DFT results

Task: estimate the HSE06 (partly with r²SCAN force constants) + T-matrix result for Bi on In's site in zinc-blende InP (F-43m) (neutral) (remark: not checked against measurements; from a small supercell, whose images affect the defect strongly).
Answer: f<sub>res</sub>,min from the phonon scattering phase shifts, sharp or broad resonance 1.5 THz

Q: What does r²SCAN + T-matrix give for a vacancy on Zn's site in zinc-blende ZnSe (F-43m) (charge -2) (remark: not checked against measurements; the defect's scattering is probably a little low; a charged defect's resonance can depend on the cell's size; a lower structure may have been missed; this charge state may not be the stable one)?
A: The f<sub>res</sub>,min from the phonon scattering phase shifts, sharp or broad resonance is 3.0 THz.

Q: What does r²SCAN + T-matrix give for a vacant O lattice site in β-gallium oxide (threefold-coordinated O site with two octahedral Ga neighbors, neutral charge state) (remark: not checked against measurements; a lower structure may have been missed; this charge state may not be the stable one)?
A: The f<sub>res</sub>,min from the phonon scattering phase shifts, sharp or broad resonance is 1.4 THz.

Task: estimate the PBEsol (partly with r²SCAN force constants) + T-matrix result for a hydrogen substitutional on nitrogen (H<sub>N</sub>) in aluminum nitride (neutral charge state, relaxed off-site H, interstitial-vacancy-like configuration) (remark: not checked against measurements).
Answer: f<sub>res</sub>,min from the phonon scattering phase shifts, sharp or broad resonance 4.8 THz